Calculated properties

Crystal	Space group	Case	Method	Remark	Result
K2MnF4	I4/mmm, no. 139	-	r2SCAN0	-	total magnetic moment per atom 0.7 Bohr magnetons per atom
Ba2SrI6	P-62m, no. 189	-1.6% uniaxial strain along [11-20]	DD-RSH-CAM	-	calculated E_g (direct) 4.493 eV
Ag2MoBr6	R-3, no. 148	-0.5% uniaxial strain along [11-20]	r2SCAN+rVV10	-	average volume per atom 27 Å^3/atom
BaCdAsF	P4/nmm, no. 129	+0.75% uniaxial strain along [001]	DFT-PBEsol	-	mean transverse normal strain -0.200 %
CsCuF6	R-3, no. 148	-	DFT-PBEsol	-	VRH shear modulus G 4.78 GPa; Young's modulus E in the Hill approximation 12.72 GPa; C11 20.19 GPa; C12 8.42 GPa; C13 5.83 GPa; C33 32.64 GPa
Y4Hf3Zr3O18	Cm, no. 8	at 5 GPa	DFT-r2SCAN	doubtful	hole eff. mass (directional harmonic avg.) 1.309 m₀
PdIn2	Fm-3m, no. 225	-	DFT-PBEsol	without LO-TO splitting	maximum zone-center phonon frequency (no LO-TO splitting) 154 cm^-1
Cu3TaS3Te	R3m, no. 160	+2% uniaxial strain along [1-100]	DFT-PBEsol	-	CBM effective mass 1.15 m₀
Tl2SbBi	F-43m, no. 216	-	SCAN+rVV10	doubtful: it includes the strain energy of another functional's geometry	formation energy 0.1 eV atom⁻¹
C3H6S	P21/c	at 1.5 GPa	DFT (LDA)	-	calculated E_g 1.6 eV
Rh7Sn3	C2/m	+3% uniaxial strain along [010]	DFT-PBEsol	-	DOS within ~0.2 eV of E_F 0.749 states/eV per atom; strain energy per atom 6.769 meV per atom; uniaxial stress σ (positive in tension) 4.341 GPa
RbPbBi	P6_3mc, no. 186	-	DFT-PBEsol	-	formation energy -0.2 eV atom⁻¹
InGa5P2As4	Pm, no. 6	-	DFT-HSE06	-	calculated E_g (direct) 1.298 eV; hole eff. mass (directional harmonic avg.) 0.172 m₀
EuMg2	P6/mmm, no. 191	-	DFT-PBEsol	-	formation energy -0.1 eV atom⁻¹
Na4BaAs2	R-3m, no. 166	+1% biaxial strain in the (10-10) plane	HSE12	-	calculated E_g 1.3 eV
Pt7Al	Fm-3m, no. 225	-	MACE-MPA-0 (machine-learned potential)	without LO-TO splitting	maximum zone-center phonon frequency (no LO-TO splitting) 199 cm^-1
SnZrMoSe6	P3m1, no. 156	-	r2SCAN+SOC	doubtful: it includes the strain energy of another functional's geometry	formation energy -0.8 eV atom⁻¹
Cs2NaLaF6	I4/m	on the lattice of Rb2NaLaF6	DFT-r2SCAN	-	calculated E_g 7.8 eV
Cs2AgSbCl6 double perovskite	-	-	GW (G0W0@HSE06)	-	calculated E_g 2.8 eV
NbPt	P4/nmm	-	MS-B86bl	-	formation energy -0.6 eV atom⁻¹
KZrCl3	P6_3/mmc, no. 194	-	SCAN	doubtful: it includes the strain energy of another functional's geometry	formation energy -1.9 eV atom⁻¹
Ga5AsSb4	I-4, no. 82	-	DFT-r2SCAN	doubtful: two programs disagree under PBEsol	volumetric mass density 5.496 g/cc
Li4RuO4	I4/m, no. 87	-	DFT (LDA)	-	calculated E_g 0.0 eV
AgCu	P4/mmm, no. 123	-	DFT-r2SCAN	doubtful	⟨v_F⟩ 12.39 10⁵ m/s